Calculated properties

HSE06 on r2SCAN geometries run on amorphous InGaZnO₄ cooled from the melt at 3 K/ps, O atom (bonded to 2 In and 1 Ga at 1.88 to 2.35 Å), pristine structure from quench run 3 (remark: such values missed their lab check; a learned potential made the glass; the sign means little, as η is near 1) finished: nuclear quadrupole coupling constant C_Q of ¹⁷O = 4.63 MHz